First-principles data

Q: What does r2SCAN+rVV10, for the best-conducting or the mean polarisation give for ZrICl (P2/m)?
A: The first plasmon energy E<sub>p</sub> (best-conducting or mean polarisation) is 2.83 eV.

Task: estimate the r2SCAN, for the best-conducting or the mean polarisation result for KSrNb<sub>2</sub>O<sub>6</sub> (P4/mmm).
Answer: first plasmon energy E<sub>p</sub> (best-conducting or mean polarisation) 1.77 eV

Q: What does r2SCAN, for the best-conducting or the mean polarisation give for LuRuB<sub>2</sub> (Pnma) (wavelength: 633, thickness: 10)?
A: The first plasmon energy E<sub>p</sub> (best-conducting or mean polarisation) is 20.78 eV.

Q: What does r2SCAN, for the best-conducting or the mean polarisation give for RuOsAl<sub>2</sub> (Fm-3m)?
A: The first plasmon energy E<sub>p</sub> (best-conducting or mean polarisation) is 2.28 eV.

Task: estimate the r2SCAN, for the best-conducting or the mean polarisation result for K<sub>3</sub>Cu<sub>3</sub>S<sub>4</sub> (P-6m2) (wavelength: 633, thickness: 10).
Answer: first plasmon energy E<sub>p</sub> (best-conducting or mean polarisation) 1.93 eV

Q: What does PBEsol, for the best-conducting or the mean polarisation give for ZrSiTe (P4/nmm) (wavelength: 633, thickness: 10) (remark: above a zero of ε1 at 1.39 eV that is too damped to count)?
A: The first plasmon energy E<sub>p</sub> (best-conducting or mean polarisation) is 18.22 eV.

Task: estimate the r2SCAN, for the best-conducting or the mean polarisation result for moncheite (PtTe<sub>2</sub>).
Answer: first plasmon energy E<sub>p</sub> (best-conducting or mean polarisation) 19.22 eV

Task: estimate the r2SCAN, for the best-conducting or the mean polarisation result for PbAcTe (I4/mmm) (remark: above a zero of ε1 at 2.25 eV that is too damped to count).
Answer: first plasmon energy E<sub>p</sub> (best-conducting or mean polarisation) 12.22 eV

Q: What does r2SCAN, for the best-conducting or the mean polarisation give for LiTl2Bi (Fm-3m) (remark: above a zero of ε1 at 0.22 eV that is too damped to count)?
A: The first plasmon energy E<sub>p</sub> (best-conducting or mean polarisation) is 10.89 eV.

Task: estimate the r2SCAN, for the best-conducting or the mean polarisation result for Pd<sub>5</sub>In<sub>4</sub>Ga (P4/mmm) (wavelength: 800, thickness: 10) (remark: above a zero of ε1 at 3.79 eV that is too damped to count).
Answer: first plasmon energy E<sub>p</sub> (best-conducting or mean polarisation) 12.77 eV

Q: What does r2SCAN, for the best-conducting or the mean polarisation give for Li<sub>2</sub>Mg<sub>3</sub>Hg<sub>3</sub> (P6<sub>3</sub>/mcm)?
A: The first plasmon energy E<sub>p</sub> (best-conducting or mean polarisation) is 10.33 eV.

Task: estimate the PBEsol, for the best-conducting or the mean polarisation result for PdZn<sub>2</sub>Al (F-43m) (wavelength: 633, thickness: 10).
Answer: first plasmon energy E<sub>p</sub> (best-conducting or mean polarisation) 13.49 eV

Task: estimate the r2SCAN, for the best-conducting or the mean polarisation result for PtTlPb (F-43m) (remark: above a zero of ε1 at 0.83 eV that is too damped to count).
Answer: first plasmon energy E<sub>p</sub> (best-conducting or mean polarisation) 11.48 eV

Task: estimate the PBEsol, for the best-conducting or the mean polarisation result for Pd<sub>3</sub>CuIn<sub>2</sub> (P-3m1) (wavelength: 633, thickness: 10) (remark: above a zero of ε1 at 2.87 eV that is too damped to count).
Answer: first plasmon energy E<sub>p</sub> (best-conducting or mean polarisation) 11.44 eV

Task: estimate the r2SCAN, for the best-conducting or the mean polarisation result for Li<sub>2</sub>ZnGa (F-43m).
Answer: first plasmon energy E<sub>p</sub> (best-conducting or mean polarisation) 2.29 eV

Q: What does r2SCAN, for the best-conducting or the mean polarisation give for Pt2Ge (Fm-3m) (remark: above a zero of ε1 at 2.93 eV that is too damped to count)?
A: The first plasmon energy E<sub>p</sub> (best-conducting or mean polarisation) is 21.83 eV.

Q: What does r2SCAN, for the best-conducting or the mean polarisation give for KSr<sub>2</sub>Rh (P-3m1)?
A: The first plasmon energy E<sub>p</sub> (best-conducting or mean polarisation) is 3.86 eV.

Task: estimate the PBEsol, for the best-conducting or the mean polarisation result for Sc<sub>2</sub>TiIrPt<sub>2</sub> (P4mm) (wavelength: 633, thickness: 10) (remark: above a zero of ε1 at 2.09 eV that is too damped to count).
Answer: first plasmon energy E<sub>p</sub> (best-conducting or mean polarisation) 12.60 eV

Task: estimate the r2SCAN+rVV10, for the best-conducting or the mean polarisation result for Cs<sub>3</sub>In<sub>4</sub>Bi<sub>4</sub> (I4/mmm) (wavelength: 633, thickness: 10).
Answer: first plasmon energy E<sub>p</sub> (best-conducting or mean polarisation) 1.06 eV

Q: What does r2SCAN+rVV10, for the best-conducting or the mean polarisation give for SrBiI (P4/nmm)?
A: The first plasmon energy E<sub>p</sub> (best-conducting or mean polarisation) is 2.52 eV.

Task: estimate the r2SCAN, for the best-conducting or the mean polarisation result for BaMo2N4 (P6322) (remark: above a zero of ε1 at 0.30 eV that is too damped to count).
Answer: first plasmon energy E<sub>p</sub> (best-conducting or mean polarisation) 12.03 eV

Task: estimate the r2SCAN, for the best-conducting or the mean polarisation result for LiMgCd (P3m1).
Answer: first plasmon energy E<sub>p</sub> (best-conducting or mean polarisation) 9.86 eV

Q: What does r2SCAN, for the best-conducting or the mean polarisation give for Zr<sub>5</sub>Te<sub>4</sub> (I4/m)?
A: The first plasmon energy E<sub>p</sub> (best-conducting or mean polarisation) is 18.21 eV.

Q: What does PBEsol, for the best-conducting or the mean polarisation give for SrAl<sub>6</sub>Si<sub>4</sub> (R-3c) (wavelength: 350, thickness: 10)?
A: The first plasmon energy E<sub>p</sub> (best-conducting or mean polarisation) is 14.83 eV.

Task: estimate the r2SCAN, for the best-conducting or the mean polarisation result for NbSe<sub>2</sub> (P6<sub>3</sub>/mmc) (wavelength: 633, thickness: 200).
Answer: first plasmon energy E<sub>p</sub> (best-conducting or mean polarisation) 20.58 eV

Task: estimate the r2SCAN+rVV10, for the best-conducting or the mean polarisation result for InSb<sub>2</sub>Te (R-3m).
Answer: first plasmon energy E<sub>p</sub> (best-conducting or mean polarisation) 5.23 eV

Q: What does r2SCAN, for the best-conducting or the mean polarisation give for PdAuAl<sub>4</sub> (R-3m)?
A: The first plasmon energy E<sub>p</sub> (best-conducting or mean polarisation) is 2.56 eV.

Q: What does r2SCAN, for the best-conducting or the mean polarisation give for SrPb3 (Pm-3m)?
A: The first plasmon energy E<sub>p</sub> (best-conducting or mean polarisation) is 11.82 eV.

Q: What does r2SCAN+rVV10, for the best-conducting or the mean polarisation give for PbNb<sub>2</sub>CCl<sub>2</sub> (P-3m1)?
A: The first plasmon energy E<sub>p</sub> (best-conducting or mean polarisation) is 6.19 eV.

Q: What does PBEsol, for the best-conducting or the mean polarisation give for TiRh<sub>7</sub> (Fm-3m) (wavelength: 800, thickness: 10)?
A: The first plasmon energy E<sub>p</sub> (best-conducting or mean polarisation) is 9.19 eV.

Task: estimate the r2SCAN, for the best-conducting or the mean polarisation result for CaSn<sub>2</sub> (Cmcm).
Answer: first plasmon energy E<sub>p</sub> (best-conducting or mean polarisation) 13.19 eV

Task: estimate the r2SCAN, for the best-conducting or the mean polarisation result for SrMg<sub>3</sub>Tl (I4mm).
Answer: first plasmon energy E<sub>p</sub> (best-conducting or mean polarisation) 10.34 eV